compound; space group; theory; result
FeNi4Cu2; C2/m; PET-OMat-S (machine-learned potential); lowest ω_opt(Γ) (< 0 if imaginary) 120.3 cm^-1
Cd7MgS7Se; R3m; SevenNet-l3i5 (machine-learned potential); lowest ω_opt(Γ) (< 0 if imaginary) 19.78 cm^-1
Zr3TaSb2As2; P-6m2; SevenNet-0 (machine-learned potential); lowest ω_opt(Γ) (< 0 if imaginary) 31.13 cm^-1
CaSnSeO6; P312; DFT (PBEsol); "lowest ω_opt(Γ) (< 0 if imaginary) 124.7 cm^-1; mean high-frequency relative permittivity 3.739; polarization-averaged long-wavelength refractive index 1.934; optical anisotropy Δn (n_e − n_o) -0.201"
Li2NiPbO4; P2/m; CHGNet 0.3.0 (machine-learned potential); lowest ω_opt(Γ) (< 0 if imaginary) -87.49 cm^-1
SnGe4Te5; C2/m; SevenNet-l3i5 (machine-learned potential); lowest ω_opt(Γ) (< 0 if imaginary) -74.52 cm^-1
BaOsF6; R-3m; DFT (PBEsol); lowest ω_opt(Γ) (< 0 if imaginary) -28.60 cm^-1
Ta4Pt3; P6/mmm; MACE-MPA-0 (machine-learned potential); lowest ω_opt(Γ) (< 0 if imaginary) 57.54 cm^-1
Rb3VCO8; Cm; PET-MAD-S 1.6 (machine-learned potential); lowest ω_opt(Γ) (< 0 if imaginary) 57.55 cm^-1
Hf3Ta2Co2; C2/m; SevenNet-0 (machine-learned potential); lowest ω_opt(Γ) (< 0 if imaginary) 41.29 cm^-1
Ti2VAu; P4/mmm; HSE06 hybrid DFT; lowest ω_opt(Γ) (< 0 if imaginary) 118.0 cm^-1
TlYbSe2; P63/mmc; DFT (PBEsol); "lowest ω_opt(Γ) (< 0 if imaginary) 32.58 cm^-1; mean high-frequency relative permittivity 8.735; polarization-averaged long-wavelength refractive index 2.956"
SrMgZn2In2; P-3m1; PET-OMat-S (machine-learned potential); lowest ω_opt(Γ) (< 0 if imaginary) 22.02 cm^-1
ScTiAg4; P4/mmm; PET-OMat-S (machine-learned potential); lowest ω_opt(Γ) (< 0 if imaginary) 82.66 cm^-1
Ti3Ge; Pm-3n; DFT (PBEsol); lowest ω_opt(Γ) (< 0 if imaginary) 135.7 cm^-1
Ba2AlSnP; P21/m; SevenNet-0 (machine-learned potential); lowest ω_opt(Γ) (< 0 if imaginary) 41.68 cm^-1
BeGePSb; Cc; HSE06 hybrid DFT; lowest ω_opt(Γ) (< 0 if imaginary) 92.60 cm^-1
Hf3W2C2N3; R3m; MACE-MPA-0 (machine-learned potential); lowest ω_opt(Γ) (< 0 if imaginary) 53.55 cm^-1
Mg2GeSe4; Fd-3m; DFT (PBEsol); lowest ω_opt(Γ) (< 0 if imaginary) 52.09 cm^-1
MgLiP; P4/nmm; PET-OMat-S (machine-learned potential); lowest ω_opt(Γ) (< 0 if imaginary) 160.3 cm^-1
Nb2V2C3; C2/m; MACE-MPA-0 (machine-learned potential); lowest ω_opt(Γ) (< 0 if imaginary) 174.4 cm^-1
Cs2SrZn2S4; C2/m; DFT (PBEsol); "lowest ω_opt(Γ) (< 0 if imaginary) 45.70 cm^-1; mean high-frequency relative permittivity 4.656; polarization-averaged long-wavelength refractive index 2.158"
BaMg2As2O8; R-3; SevenNet-0 (machine-learned potential); lowest ω_opt(Γ) (< 0 if imaginary) 63.85 cm^-1
ZrCu4Mg; F-43m; HSE06 hybrid DFT; lowest ω_opt(Γ) (< 0 if imaginary) 106.9 cm^-1